When rock salt CsF is calculated with revPBE, the E_f is -2.54 eV atom⁻¹. As measured, CsF (Fm-3m) has a formation enthalpy of -553.5 kJ/mol (cubic, 298 K).
We ran PET-OMATPES (a learned potential that was trained on r²SCAN), at its own relaxed structure and not DFT's on NaBO2 (space group No. 167) and found that its E_f is -2.43 eV atom⁻¹. Experimentally, it has a formation enthalpy of -977 kJ/mol (298 K).